amorphous InGaZnO₄ with a low mass density of 5.53 g cm⁻³, O atom (bonded to 1 In, 1 Ga and 1 Zn; 3.02 Å from the defect) at interstitial H (charge -1; as a hydroxyl; nearest metals Ga at 2.3 Å, Zn at 2.4 Å, Zn at 2.7 Å, Ga at 2.8 Å and In at 2.9 Å)
functional: LAK on r²SCAN geometries
remark: such values missed their lab check; a learned potential made the glass; metals trap two of the electrons, and in HSE06 such forms are almost never as stable as charge +1
C_Q(¹⁷O): -5.36 MHz